DFT results

Task: estimate the PBEsol on HSE06 geometries result for Si_Zr–La_Zr in monoclinic zirconia (space group P21/c) (charge 0, spin 1/2, about C1 symmetry, nucleus: Zr with 7 O at 2.06 to 2.28 Å, 2.19 Å from the atom with the most spin) (remark: a lower, rearranged state exists; the isotropic part is numerically unsure by about 3 MHz; the isotropic part lacks core polarization).
Answer: isotropic component of the ⁹¹Zr hyperfine tensor 6.56 MHz